DFT results

DFT-HSE06 run on NbCuAl (space group Imma) finished: elastic-constant Debye temperature T_D = 518.5 K
DFT-r2SCAN run on Ni₃Sr₄P (space group Pmm2, orthorhombic) finished: elastic-constant Debye temperature T_D = 235.2 K
DFT-PBEsol run on Au₂NaCs₃Sb₂ (space group Pm, monoclinic) finished: elastic-constant Debye temperature T_D = 87.38 K
DFT-PBEsol run on CrFe2Al (space group F-43m) (remark: doubtful) finished: elastic-constant Debye temperature T_D = 514.7 K
DFT-PBEsol run on SnAgPd₂ (space group P4/mmm, tetragonal) finished: elastic-constant Debye temperature T_D = 250.1 K
SG4 run on MgGeO₃ (space group Pnma, orthorhombic), lattice fixed to that of MgSiO₃ finished: elastic-constant Debye temperature T_D = 851.5 K
LDA+SOC run on Cu7Ag (space group Fm-3m), on the lattice of Pd7Ag (remark: doubtful) finished: elastic-constant Debye temperature T_D = 252.6 K
DFT-PBEsol run on KHF₂ (space group C2/m, monoclinic), lattice fixed to that of TlHF₂ finished: elastic-constant Debye temperature T_D = 249.5 K
DFT-HSE06 run on Na₆H₂ClF₃ (space group Cm, monoclinic) finished: elastic-constant Debye temperature T_D = 412.4 K
MACE-MPA-0+D3(BJ) (machine-learned potential) run on Al₂In₂P₃Sb (space group Cm, monoclinic) finished: elastic-constant Debye temperature T_D = 307.4 K
DFT-PBEsol run on GeSi₇ (space group P-4m2, tetragonal) finished: elastic-constant Debye temperature T_D = 567.0 K
DFT-r2SCAN run on CuBaPSe₄ (space group I-4, tetragonal) finished: elastic-constant Debye temperature T_D = 165.6 K
EAM (force field) run on Mo₆Ta (space group R-3m, rhombohedral) finished: elastic-constant Debye temperature T_D = 423.5 K
DFT-PBEsol run on CoSi (space group C2/m, monoclinic) finished: elastic-constant Debye temperature T_D = 625.6 K; vs expt.: CoSi (B20, P213): Debye temperature 625 K (from elastic constants)
DFT-PBEsol run on Sc₂SbSe (space group R-3m, rhombohedral) finished: elastic-constant Debye temperature T_D = 342.4 K
DFT-PBEsol run on In3AlP2Sb2 (space group Amm2) finished: elastic-constant Debye temperature T_D = 250.7 K
DFT-PBEsol run on Al₃CuAs₂Se₂ (space group P-4m2, tetragonal) finished: elastic-constant Debye temperature T_D = 331.8 K
DFT-r2SCAN run on VMnLi₄As₃O₁₂ (space group P1, triclinic) finished: elastic-constant Debye temperature T_D = 459.8 K
DFT-r2SCAN run on TaRh2Co (space group Ama2) finished: elastic-constant Debye temperature T_D = 438.1 K
DFT-PBEsol run on Ca₃TeO₆ (space group R-3, rhombohedral) finished: elastic-constant Debye temperature T_D = 525.8 K
DFT-HSE06 run on SiN (space group Pnnm, orthorhombic) finished: elastic-constant Debye temperature T_D = 836.5 K
DFT-r2SCAN run on NbZrSr₂O₆ (space group C2/m, monoclinic) finished: elastic-constant Debye temperature T_D = 478.8 K
DFT-PBEsol run on Co₄Sc₅Si (space group P4/mmm, tetragonal) finished: elastic-constant Debye temperature T_D = 415.1 K
DFT-PBEsol run on Al₂PSb (space group P3m1, trigonal) finished: elastic-constant Debye temperature T_D = 355.4 K